Calculated properties

Compound, Space group, Case, Method, Remark, Result
the reactant complex of the gas-phase ligand exchange WH(CH3)5 + BH3 → WH2(CH3)4 + BH2CH3, -, singlet, PBE0-D3(BJ)//ωB97X-D3(BJ), not checked against measurements, enthalpy change from the free reactants at 298 K -121.8 kJ/mol
F on O's site in amorphous In-Zn oxide (In:Zn = 5:1), -, "at an O site originally bonded to Zn at 1.97 Å, Zn at 2.01 Å, In at 2.16 Å, In at 2.18 Å", HSE06 (relaxed in HSE06), a learned potential made the glass; not checked against measurements; one site in one model, "Fermi level, counted upwards from the conduction band minimum, at which the ion takes two electrons and parts into a neutral O vacancy and a distant ion (charge +1) 1.25 eV"
"freestanding HfO2 membrane with (100) faces and 6 cation layers, derived from the polar oIII polymorph (Pca2_1)", -, "polar axis c, 1×2 cell, bare, 1 Be for Hf and 1 O vacancy per 51 Å² cell, dopants in the middle layers", r2SCAN+rVV10, not checked against measurements; the doped film is only metastable, average effective coordination number of Be 3.9; average length of the bonds formed by beryllium 1.672 Å; ⟨q_Bader⟩ of Be 1.74 e; minimum Be–oxygen vacancy separation 2.79 Å; mean change of the bond vectors well away from the dopants 0.15 Å
"aqueous conversion of [Ru(C2H6NO)(C2H7NO)(H2O)2]²⁺ (octahedral, doublet, ligand bound by 1 alcohol O, 1 alcohol OH and 2 amine N, protonated at coordinated alcohol O) to [Ru(C2H6NO)(C2H7NO)(H2O)3]²⁺ (octahedral, doublet, ligand bound by 1 alcohol O and 2 amine N, protonated at alcohol O)", -, "balanced by liquid water; ligand, in any protonation state: ethanolamine", PBE0-D3(BJ)/SMD//B3LYP-D4 with no outer waters, not checked against measurements, ΔG°(25 °C) 24.6 kJ/mol
clean Ru(0001), -, "band of the up-and-down vibration of H bonded to three Ru (mixed with the in-plane vibration of H bonded to three Ru; one mode per cell) at the reacting site after the step BH3 → BH2* + H*, cell covering 1.0 square nanometres", r2SCAN+rVV10, such values missed their lab check in r2SCAN+rVV10; the product may have lower forms, harmonic wavenumber 1262 cm-1; harmonic vibrational frequency upon H-to-D isotopic substitution 896 cm-1
CH3OH adsorbed on the (211) face of rhodium with an existing adlayer of 1.7 EtCp/nm², -, 1.78 nm² of surface per periodic cell, rev-vdW-DF2, -, q_Bader(ads) -0.01 e; adsorption-induced work function change -0.10 eV; highest adsorbate normal-mode frequency (harmonic approximation) 3201 cm-1
H-covered AlN(000-1) surface, -, "reaction GaH(g) + H* → GaH2* (insertion in a surface bond) at a surface N atom, H adatoms at 0.75 per surface atom, 1.00 nm² cell", RPBE//r2SCAN+rVV10, not checked against measurements, reactant adsorption energy (negative if bound) -0.81 eV; E_rxn (product vs. separated reactants) -0.92 eV
gaseous InH2(OiPr), -, name: dihydrido(isopropoxo)indium, binary-encounter-Bethe (BEB) theory on G0W0 levels//ωB97X-D3(BJ), not checked against measurements, "k_ion (Maxwellian electrons, kBT = 2 eV) 3.5e-16 m³/s; k_ion (Maxwellian electrons, kBT = 3 eV) 3e-15 m³/s; k_ion (Maxwellian electrons, kBT = 5 eV) 2e-14 m³/s; k_ion (Maxwellian electrons, kBT = 10 eV) 1.1e-13 m³/s"
bare Co(0001), -, "S atom (bonded to H and C, and to 2 Co of the surface) of intact adsorbed PhSH, coverage 1.19 per nm²", r2SCAN on r2SCAN+rVV10 geometries, "at best metastable, as a reacted form is lower", "atoms-in-molecules (AIM) charge on S in the ground state -0.07 e; Bader charge on core-ionised S, counting the hole's positive charge -0.24 e; increase in the adsorbate's Bader electron population with the core hole (an overestimate of the charge transfer) 0.85"
"Si(111), with one OH on each top Si atom", -, "ordered monolayer of the aminosilane C12H29NSi (O-H* + R-SiMe2(NMe2) → O-SiMe2R* + HNMe2, R = octyl), 2.23 molecules per nm², 2 per cell", rev-vdW-DF2, not checked against measurements, energy change per molecule on reaction of the gas with the uncoated surface (negative if energy is released) -1.25 eV; energy change per unit area on reaction of the gas with the uncoated surface (negative if energy is released) -2.8 eV/nm²
SiH2I2* → SiH2I* + I* on Ru/Si-terminated CsCl-type RuSi(110) with 5.1 I/nm² preadsorbed, -, 0.97 nm² of surface per periodic cell, RPBE//rev-vdW-DF2, "the barrier may be too low, as DFT didn't follow the whole path", "reverse activation barrier from the separately adsorbed products 1.15 eV; apparent activation barrier, referenced to the gas-phase reactant 2.06 eV"
polar Pca2_1 HfO2(001) slab between two RhAl(110) electrodes held at the same potential, -, "8 cation planes thick, CsCl-type RhAl strained to fit the film, abrupt single-domain model, polarization counted from cubic fluorite, polarized from bottom to top, with one O moved from the film's outermost layer into the electrode at the top interface, one per 79 Å², neutral cell", RPBE on r2SCAN+rVV10 geometries, the same calculation in r2SCAN+rVV10 missed its lab check; an electrode reconstructed, O transfer energy from the film into the electrode 2.88 eV
hydroxylated rutile SnO2(110) with 4.7 terminal OH and 4.7 bridging OH per nm², -, "reaction O-H* + InMe2(dmp) → O-InMe(dmp)* + CH4 (first ligand exchange; dmp = 3-dimethylaminopropyl), cell cross-section 1.29 nm² parallel to the surface", r2SCAN+rVV10, not checked against measurements; sensitive to the slab's thickness, reactant adsorption energy (negative if bound) -0.69 eV
ordered Hf0.5Zr0.5O2, No. 2, "K-for-Hf substitution (K_Hf), atomically ordered alloy", r2SCAN, -, Bader charge of the K atom in charge state +1 0.81 e; Bader charge of the K atom in charge state -1 0.80 e; Bader charge of the K atom in charge state -3 0.79 e
reactant complex of the gas-phase protolysis Rh(hfac)(CO)2 + HN(CH3)2 → Rh(N(CH3)2)(CO)2 + Hhfac, -, "singlet; Hhfac: hexafluoroacetylacetone (enol), hfac: hexafluoroacetylacetonate", ωB97X-D3(BJ), -, Rh–O distance (bond broken in the reaction) 2.08 Å; Rh-O MBO (bond broken on reaction) 0.40; H–N distance (bond broken in the reaction) 1.02 Å; H-N MBO (bond broken on reaction) 0.92; separation of the rhodium and nitrogen atoms between which the reaction forms a bond 2.12 Å; Rh-N Mayer bond order (bond formed by the reaction) 0.41
hydroxylated m-HfO2(-111) with terminal and bridging OH coverages of 2.3 and 2.3 nm⁻², -, "surface Hf atom (bonded to 6 O, and to N of the adsorbate; 1.8 Å below the adsorbate-free surface's top heavy atom) beside the adsorbed product of the step O-H* + O-Sn(NMe2)3* → (O)2Sn(NMe2)2* + HNMe2 (earlier: Sn(NMe2)4 binds at O-H and loses NMe2 as HNMe2), coverage = 0.76/nm2", r2SCAN ΔSCF on r2SCAN+rVV10 geometries, "its lab check passed, but had no case like this; the product may have lower forms; less sure for a transition metal in a compound", Hf 4f7/2 binding energy shift relative to the substrate peak 0.06 eV; initial-state contribution to the Hf 4f7/2 core-level shift relative to the substrate peak 0.07 eV; core-hole screening contribution to the Hf 4f7/2 BE shift relative to the substrate signal -0.01 eV
(111) surface of SrF2, -, "top Sr atom (originally bonded to 7 F) carrying 1 PEt3, simulation cell with a 1.29 nm² cross-section parallel to the surface", r2SCAN+rVV10, -, QTAIM charge of the Sr atom 1.70 e; overall QTAIM (Bader) charge of the ligands 0.04 e; Sr atom outward displacement 0.07 Å; d_min(Sr–surface) 2.51 Å; no. of Sr-surface bonds left 7
gas-phase ligand exchange between ScBr3 and SiH(CH3)3 to form ScHBr2 and SiBr(CH3)3, -, -, collision-limit rate theory on r2SCAN-D4//ωB97X-D3(BJ), "not checked against measurements; no saddle was found, and the real rate may be far lower", decadic logarithm of an upper limit on the reaction rate constant in cm³ per molecule per second at 100 °C in the high-pressure limit -25.4; decadic logarithm of an upper limit on the reaction rate constant in cm³ per molecule per second at 200 °C in the high-pressure limit -21.8; decadic logarithm of an upper limit on the reaction rate constant in cm³ per molecule per second at 300 °C in the high-pressure limit -19.4; decadic logarithm of an upper limit on the reaction rate constant in cm³ per molecule per second at 400 °C in the high-pressure limit -17.7
a-In–Ga–Zn–O with cation ratio In:Ga:Zn = 2:1:2, -, "O atom (bonded to 1 In, 1 Ga and 2 Zn; 3.87 Å from the defect) at an O vacancy holding one H (charge -1; as H on metal; the missing O was bonded to 1 In, 1 Ga and 1 Zn; nearest metals Ga at 1.8 Å, Zn at 1.9 Å, Zn at 2.5 Å, In at 2.7 Å and Ga at 3.6 Å)", HSE06 on r2SCAN geometries, "such values missed their lab check; a learned potential made the glass; it may ionize in a larger cell; metals trap two of the electrons, and in HSE06 such forms are almost never as stable as charge +1", nuclear quadrupole coupling constant C_Q of ¹⁷O 1.68 MHz
corundum (Al2O3), -, "Ni-for-Al substitution (Ni_Al), charge -2, spin 1/2, about C1 symmetry, nucleus: Ni with 4 O at 1.97 to 2.24 Å, part of the defect and with the most spin", r2SCAN on HSE06 geometries, not checked against measurements, ⁶¹Ni quadrupole coupling constant 99.2 MHz
formation of OH* and H* from H2O* on the Al/Rh-terminated RhAl(110) slab with AlCl preadsorbed at a surface density of 3.0 nm⁻², -, 1.01 nm² of surface per periodic cell, rev-vdW-DF2, this method missed its lab check on clean surfaces' barriers; the search may have missed a lower arrangement of the layer, activation energy from the adsorbed reactant 0.68 eV; reverse activation barrier from the separately adsorbed products 1.05 eV; difference in gas-referenced transition-state energy between the covered and clean surfaces (covered − clean) 0.00 eV
the aqueous cleavage of the Si-O bond of Si(C2H5)(CH3)2-OSiH3 (a cluster model of a silylated oxide or low-k film) by water (helped by H3PO4), -, "3 further explicit waters, etchant at 1 mol/L, direct path with no adduct", r2SCAN-D4/SMD//B3LYP-D4, this method missed its lab check, Gibbs energy of activation at 25 °C taken as the largest increase from the reactants or any preceding minimum 101.7 kJ/mol; common logarithm of the transition-state theory (TST) rate per bond per second in 1 molar etchant at 25 °C -5.0
bare InP (110) substrate, -, "I atom (bonded to In of the surface) of reacted SiH2I2 (split into H2ISi (on In and P) and I (on In)), coverage = 0.68/nm2", r2SCAN ΔSCF on r2SCAN+rVV10 geometries, "its lab check passed, but had no case like this; other products may be lower", "I 3d5/2 core ionization energy (relative to the vacuum level of the surface with no adsorbate, calibrated using one experimental peak) 623.79 eV"
elementary step SiH3CH3* → CH3* + SiH3* over the Si termination of CoSi2(111) covered by an additional 16.1 Si atoms per nm², -, 1.12 nm² of surface per periodic cell, harmonic transition-state theory on optB88-vdW//rev-vdW-DF2, the same calculation in rev-vdW-DF2 missed its lab check on clean surfaces' barriers, "log₁₀ of the forward rate constant kf (s⁻¹) at 200 °C -5.4; log₁₀ of the forward rate constant kf (s⁻¹) at 300 °C -2.5; log₁₀ of the forward rate constant kf (s⁻¹) at 400 °C -0.5; log10 of the reverse rate constant in s⁻¹ at 300 °C, per site at unit coverages -10.8; log10 of the probability of reaction per surface impingement from the gas at 300 °C -14.6"